amorphous SiO2 with 4.1 OH per nm², Mo(CO)6 adsorbed on a full inhibitor layer of bis(dimethylamino)dimethylsilane (bound by SiMe2(NMe2)2 + H* → SiC4H12N* + C2H7N; 2.1 per nm²), less one molecule per cell,, 1.45 nm² cell, gas at 10 Pa; transition-state theory on r2SCAN+rVV10 (remark: not checked against measurements; one patch of a glass that a learned potential made; the reference layer relaxed to a lower form; the slab has a lower form; with estimated vibrations); base-10 logarithm of the equilibrium fractional coverage of the intact adsorbate at 250 °C, without reactions -7.6